DFT results

r2SCAN+rVV10 gives the Hg₂CdSe₃(001) surface (Cc, No. 9) (terminated by half a plane of Hg₂Cd, with 3 Se beneath) a workfunction of 5.61 eV.
r²SCAN gives the Ti₂MnGa(101) surface (P4/mmm, No. 123) (Mn-terminated, with Ti beneath) a workfunction of 4.04 eV.
r²SCAN predicts that the Ti₄NbC₄(110) surface (I4/m, No. 87) (TiC-terminated, with C beneath) has a workfunction of 3.90 eV.
r²SCAN predicts that the LaPd(001) surface (Cmcm, No. 63) (LaPd-terminated, with LaPd beneath) has a workfunction of 3.02 eV.
r²SCAN predicts that the Er₃FeSi₃(201̄) surface (C2/m, No. 12) (Er-terminated, with Er₂Si beneath) has a workfunction of 2.62 eV.
r²SCAN predicts that the (100) surface of Ba2Ir3PdSb4 (P-4m2) (ending in BaIr2Sb2 over BaIrPdSb2) has a workfunction of 3.70 eV.
r²SCAN predicts that the Ca₃Ag₂Zn(100) surface (P4/mmm, No. 123) (Ag₂Zn-terminated, with 3 Ca beneath) has a workfunction of 3.84 eV.
r²SCAN gives the cubic Laves phase LaPt₂(111) surface (terminated by half a plane of Pt, with La beneath) a workfunction of 3.14 eV.
r2SCAN+rVV10 predicts that the (001) surface of CdSnSbAs (Cc) (ending in SbAs over CdSn) has a workfunction of 5.03 eV.
r²SCAN gives the UReC₂(100) surface (Pnma, No. 62) (URe-terminated, with C beneath) a workfunction of 3.62 eV.
r²SCAN gives the LaCoGe₂(001) surface (Cmcm, No. 63) (LaCoGe₂-terminated, with LaCoGe₂ beneath) a workfunction of 3.82 eV.
r²SCAN predicts that the Hf₄Al₁₁Si(114) surface (Pmmm, No. 47) (Hf₄Al₁₁Si-terminated, with Hf₄Al₁₁Si beneath) has a workfunction of 4.31 eV.
r2SCAN+rVV10 gives the Cu₅Sn₂Te₇(001) surface (C2, No. 5) (Te-terminated, with Cu beneath) a workfunction of 5.25 eV.
r²SCAN gives the ScZr₂N₃(101̄1) surface (P3̄m1, No. 164) (terminated by half a plane of Sc, with N beneath) a workfunction of 2.59 eV.
r²SCAN predicts that the DyCoGa₅(101) surface (P4/mmm, No. 123) (Dy-terminated, with Ga beneath) has a workfunction of 2.92 eV.
r²SCAN gives the CaNi₅Si₂(011) surface (Immm, No. 71) (terminated by half a plane of Ca, with Ni beneath) a workfunction of 2.84 eV.
r²SCAN gives the AlB2-type U₂Ti(101̄0) surface (terminated by half a plane of Ti, with U beneath) a workfunction of 3.50 eV.
r²SCAN gives the Li₂RhAl(100) surface (F4̄3m, No. 216) (LiAl-terminated, with LiRh beneath) a workfunction of 3.25 eV.
r²SCAN predicts that the (111) surface of V6GeSb (Pm-3) (ending in Ge over 3 V) has a workfunction of 4.20 eV.
r²SCAN gives the cubic dizirconium carbide(110) surface (terminated by half a plane of C, with Zr beneath) a workfunction of 3.53 eV.
r²SCAN gives the TiFeSb(100) surface (F4̄3m, No. 216) (TiSb-terminated, with Fe beneath) a workfunction of 3.76 eV.
r²SCAN predicts that the TiCoNiIr(100) surface (Pmmm, No. 47) (TiNi-terminated, with CoIr beneath) has a workfunction of 4.38 eV.
r²SCAN predicts that the Sc₃Ni₂RhSn₃(112̄0) surface (P6̄2m, No. 189) (terminated by 2 Sc, with Sn beneath) has a workfunction of 3.73 eV.
r²SCAN gives the (001) surface of LaPt2In7 (I4/mmm) (ending in LaIn over 2 In) a workfunction of 2.79 eV.
r²SCAN gives the YMg₁₀Ag₂(011) surface (Fmmm, No. 69) (Mg-terminated, with Mg and Mg₂Ag₂ beneath) a workfunction of 3.72 eV.
r²SCAN gives the Heusler SmAu₂In(100) surface (terminated by half a plane of Au, with SmIn beneath) a workfunction of 4.24 eV.
r²SCAN gives the B2 HoCd(100) surface (Ho-terminated, with Cd beneath) a workfunction of 3.06 eV.
r2SCAN+rVV10 gives the BiIn₂S₄(011) surface (Imma, No. 74) (In-terminated, with 2 S beneath) a workfunction of 4.95 eV.
r²SCAN gives the mu-Ta₆Fe₇(0001) surface (terminated by 3 Fe, with Ta beneath) a workfunction of 4.87 eV.
r²SCAN gives the Sc₄CSb₂(103) surface (I4/mmm, No. 139) (Sc-terminated, with ScC beneath) a workfunction of 2.75 eV.
r²SCAN gives the Ni₃Cu(001) surface (P4/mmm, No. 123) (Ni-terminated, with Ni and Ni beneath) a workfunction of 4.93 eV.
r²SCAN predicts that the (101) surface of YNi2Ge2 (I4/mmm) (ending in half a plane of Y over Ni) has a workfunction of 3.51 eV.